{"compound": "monoclinic zirconium oxide", "space_group": "P21/c", "system": "substitutional Rh on the Zr site, μ_tot(q = -2) = 1 μB, μ_tot(q = -3) = 0 μB", "method": "HISS", "remark": "one charge is never the lowest (negative U); such values missed their lab check", "Eem for electron capture at q = -2 (vertical, if radiative) [eV]": 0.34, "vertical optical transition energy for electron ionization at q = -3 [eV]": 2.27}
{"compound": "the reaction RuO4* → RuO3* + O* on Ru(0001)", "method": "optB88-vdW//rev-vdW-DF2", "remark": "the same calculation in rev-vdW-DF2 missed its lab check; it probably has a faster way to split; the saddle is mainly another motion than the bond's breaking; further bonds break past the saddle", "reaction barrier measured from the adsorbed reactant [eV]": 0.14, "energy of the activated complex relative to the reactant in the gas phase [eV]": -4.55}
{"compound": "gas-phase EI fragmentation VCl2 + e⁻ → [VCl]⁺ + Cl + 2e⁻", "method": "CCSD(T)//ωB97X-D3(BJ)", "remark": "not checked against measurements", "thermochemical reaction threshold ΔE(0 K) [eV]": 12.34}
{"compound": "P42/nmc tetragonal Hf0.5Zr0.5O2:(Ga,F), Ga on 3.12% of cation sites, F on 1.56% of anion sites", "system": "0 GPa, Zr16Hf15GaO63F quasirandom supercell, single configuration", "method": "DFT-PBEsol", "remark": "the same calculation in r2SCAN+rVV10 missed its lab check", "energy relative to the polar o-phase (Pca2_1) [meV per formula unit]": 37.7}
{"compound": "SiH4 on Ir(111) in the presence of preadsorbed acac (3.1 ligands/nm²)", "system": "1.61 nm² cell, acac: acetylacetonate", "method": "r2SCAN+rVV10//rev-vdW-DF2", "remark": "the layer has a lower arrangement that the search missed; the search may have missed a lower arrangement of the layer; a rough estimate, and no saddle", "penetration energy of the molecule through the preadsorbed layer vs. gas phase [eV]": 0.18}
{"compound": "amorphous SiO2 with 4.1 OH/nm²", "system": "reaction O-[C4H12NSi]* + MoO2Br2 → O-MoOBr2(O[C4H12NSi])* at a full inhibitor layer of bis(dimethylamino)dimethylsilane (bound by SiMe2(NMe2)2 + H* → SiC4H12N* + C2H7N; 2.1 per nm²), less one molecule per cell,, 1.45 nm² supercell, gas pressure 10 Pa", "method": "transition-state theory on optB88-vdW//r2SCAN+rVV10", "remark": "not checked against measurements; an unconfirmed saddle; one patch of a glass that a learned potential made; the product can fall back, so it assumes a further step that takes 1 s; the reference layer relaxed to a lower form; the slab has a lower form; with estimated vibrations", "log10 of net reaction events per site per second at 250 °C, disregarding competing reactions": -9.5, "log10 of net reaction events per site per second at 400 °C, disregarding competing reactions": -9.1, "log10 of net reaction events per site per second at 550 °C, disregarding competing reactions": -10.0}
{"compound": "gaseous ZrF4(NMe3)", "system": "name: tetrafluoro(trimethylamine)zirconium", "method": "binary-encounter-Bethe (BEB) theory on Hartree-Fock orbitals with an ωB97M-V threshold", "remark": "not checked against measurements; Hartree-Fock's electronic state may differ from DFT's", "total electron impact ionisation cross-section at 100 eV [Å²]": 16.2, "total electron impact ionisation cross-section at 200 eV [Å²]": 14.2, "total electron impact ionisation cross-section at 500 eV [Å²]": 8.98, "total electron impact ionisation cross-section at 1000 eV [Å²]": 5.63}
{"compound": "In,Ta co-doped antipolar orthorhombic Pbca Hf0.5Zr0.5O2 with 12.5% In and 12.5% Ta on the cation sites", "system": "0 GPa, Hf12Zr12In4Ta4O64 quasirandom supercell, single configuration", "method": "r2SCAN+rVV10", "remark": "not checked against measurements", "calculated VBM–CBM gap (counting any defect levels) [eV]": 4.08}
{"compound": "a-Si3N4 with 4.3 NH2/nm² and 4.3 NH/nm²", "system": "reaction N-H* + LaCp3 → N-La(C5H5)2* + CpH (LaCp3 = tris(cyclopentadienyl)lanthanum), A = 1.16 nm² per cell", "method": "ωB97M-V//r2SCAN+rVV10", "remark": "not checked against measurements; its edge-sharing tetrahedra may be unusually reactive; one patch of a glass that a learned potential made; the slab has a lower form", "reaction energy from the separated reactants to the adsorbed products [eV]": -0.98, "overall energy change of reaction from isolated reactants to isolated products [eV]": -0.34, "reaction energy for desorption of the gaseous product [eV]": 0.64}
{"compound": "the reaction RhCl2* → RhCl* + Cl* on Rh(111) precovered with 15.9 Si per nm²", "system": "1.01 nm² cell", "method": "harmonic transition-state theory on r2SCAN+rVV10//rev-vdW-DF2", "remark": "the same calculation in rev-vdW-DF2 missed its lab check on clean surfaces' barriers; a bond is so stretched that an adsorbate may be little more than its pieces; the slab's lower magnetic state isn't used", "log10 of the forward rate coefficient in s⁻¹ at 200 °C": 7.8, "log10 of the forward rate coefficient in s⁻¹ at 300 °C": 8.7, "log10 of the forward rate coefficient in s⁻¹ at 400 °C": 9.3}
{"compound": "hydrogen-passivated (2×1) reconstruction of the silicon (001) surface, outside the reaction site", "system": "reaction SbH3(g) → SbH2* + H* (dissociative adsorption) at the two atoms of one dimer (bare Si and bare Si), A = 2.36 nm² per surface cell", "method": "rev-vdW-DF2//r2SCAN+rVV10", "remark": "r2SCAN+rVV10 missed its lab check on barriers", "ΔE‡ (from the adsorbed state) [eV]": 0.33, "transition-state energy relative to the separated reactants [eV]": -0.34, "barrier for the reverse reaction [eV]": 2.21}
{"compound": "α-gallium(III) nitride", "system": "substitutional Fe on the Ga site, charge -1, spin 2, about Cs symmetry, nucleus: Ga with 4 N at 1.90 to 1.96 Å, 3.18 Å from the atom with the most spin, mean of 2 alike", "method": "r2SCAN on HSE06 geometries", "remark": "the isotropic part lacks core polarization; in a test radical the isotropic part was over 25% off the all-electron value", "isotropic hf interaction constant a of ⁶⁹Ga [MHz]": 3.56, "axial hyperfine coupling constant b of ⁶⁹Ga (with A∥ = a + 2b) [MHz]": 0.46}
{"compound": "isolated slab with 6 metal-atom layers built from bulk P21/c HfO2 in the (001) orientation", "system": "with 2 adsorbed HCl per face in a 26 Å² surface unit cell", "method": "one-shot HSE06 on r2SCAN+rVV10 orbitals and geometries", "remark": "not checked against measurements; sensitive to the arrangement of H; the k-mesh can miss a band edge", "average bulk-based EA of the two surfaces [eV]": 3.94}
{"compound": "gas-phase reaction SiMe4 + H2S → SiMe3(SH) + CH4", "method": "transition-state theory on r2SCAN-D4//PBE0-D3(BJ)", "remark": "not checked against measurements; the barrier from the reactants' complex may be much higher", "decadic logarithm of the rate per molecule (s⁻¹) at T = 200 °C with 100 Pa of the co-reactant": -19.0, "decadic logarithm of the rate per molecule (s⁻¹) at T = 300 °C with 100 Pa of the co-reactant": -15.1, "decadic logarithm of the rate per molecule (s⁻¹) at T = 400 °C with 100 Pa of the co-reactant": -12.4}
{"compound": "gas-phase EI fragmentation AsClBr + e⁻ → [AsBr]⁺ + Cl + 2e⁻", "method": "r2SCAN-D4//ωB97X-D3(BJ)", "remark": "not checked against measurements", "thermochemical reaction threshold ΔE(0 K) [eV]": 12.03}
{"compound": "non-crystalline InGaZnO4", "system": "O atom (of a hydroxyl; neighbours Zn at 1.95 Å (which has 4 O), In at 2.11 Å (6 O), In at 2.41 Å (6 O); H at 0.979 Å; 0.98 Å from the defect) at interstitial H (charge +1; as a hydroxyl; nearest metals Zn at 2.3 Å, Zn at 2.5 Å, In at 2.5 Å, In at 2.6 Å and In at 2.8 Å)", "method": "LAK on r2SCAN geometries", "remark": "such values missed their lab check; a learned potential made the glass", "C_Q (e²qQ/h) of ¹⁷O [MHz]": -5.24, "EFG asymmetry parameter η": 0.35}
{"compound": "gas-phase reaction SiMe3(NHSiMe3) + HF → SiMe2F(NHSiMe3) + CH4", "method": "r2SCAN-D4//PBE0-D3(BJ)", "remark": "not checked against measurements; the barrier from the reactants' complex may be much higher", "ΔH^‡ at 298 K for one step, referenced to isolated reactants [kJ/mol]": 103.7}
{"compound": "anatase TiO2 with 2 Al for Ti and 1 O vacancy in 8 formula units", "system": "lowest arrangement found, (001) film at 0% biaxial strain, space group P-1", "method": "r2SCAN+rVV10", "remark": "not checked against measurements; the anatase cell is partly reconstructed", "average Al–ligand bond length [angstrom]": 1.819, "smallest nearest-neighbor distance around Al [angstrom]": 1.778, "effective coordination number of Al": 4.8, "largest Al displacement magnitude u_max from ideal positions [angstrom]": 0.30, "average Ti–ligand bond length [angstrom]": 1.931, "smallest nearest-neighbor distance around Ti [angstrom]": 1.778}
{"compound": "3-layer stack of GaSe in AbbA CaaC AbbA stacking", "system": "bottom-up stacking notation, uppercase anions", "method": "rev-vdW-DF2", "remark": "not checked against measurements", "lattice parameter fixed to that of the isolated monolayer [angstrom]": 3.783, "areal binding energy per interlayer interface [meV Å⁻²]": 15.62, "electrostatic potential offset between vacuum plateaus (top minus bottom) [mV]": 0.0, "2D electric polarization along the upward surface normal [pC/m]": 0.000}
{"compound": "Si-doped polar orthorhombic Hf0.5Zr0.5O2 (Pca2₁) with Si on 6.25% of cation sites", "system": "(001) film, in-plane biaxial strain -2%, a single quasi-random Hf15Zr15Si2O64 configuration", "method": "HSE06 on r2SCAN+rVV10 geometries", "remark": "not checked against measurements", "calculated VBM–CBM gap (counting any defect levels) [eV]": 5.54}
{"compound": "Mo (molybdenum)", "space_group": "Im-3m", "system": "cleavage fracture along a (100) sheet of H_i defects, H coverage of the plane 10.07 atoms nm⁻² or 1 per primitive 1×1 cell, no net cell charge, cleavage through a 1.58 Å interlayer gap", "method": "RPBE on rescaled r2SCAN geometries", "remark": "may be of another magnetic state; may depend on the slab's thickness", "E_seg per H atom (bulk → relaxed cleavage surface, negative values weaken cohesion) [eV]": -1.16, "relative change in relaxed W_sep vs. the pure crystal [%]": -30.4}
{"compound": "loss of H⁺ from the neutral complex [MoO2(C6H7O7)(OH)] to give [MoO2(C6H6O7)(OH)]⁻ in water", "system": "ligand, in any protonation state: citrate", "method": "ωB97M-V/C-PCM//B3LYP-D4 with no outer waters and a literature proton hydration energy", "remark": "the same calculation in ωB97M-V/SMD missed its lab check", "acid dissociation exponent at 25 °C": -5.2}
{"compound": "gas-phase reaction Mo(acac)3 + H2 → MoH(acac)2 + Hacac", "system": "acac: acetylacetonato", "method": "PBE0-D3(BJ)", "size of the imaginary frequency along the reaction coordinate at the transition state [cm⁻¹]": 775, "d(H-H) of the breaking bond in the transition state [angstrom]": 0.962, "breaking Mo-O bond length in the transition state [angstrom]": 3.329, "d(O-H) of the forming bond in the transition state [angstrom]": 1.277, "d(Mo-H) of the forming bond in the transition state [angstrom]": 1.840}
{"compound": "bond cleavage in TaF3* yielding TaF2* + F* on ε-TaN(10-11) terminated by N atoms", "method": "r2SCAN+rVV10//rev-vdW-DF2", "remark": "this method puts whole depositions too far uphill", "reaction energy with each species adsorbed separately [eV]": -0.43}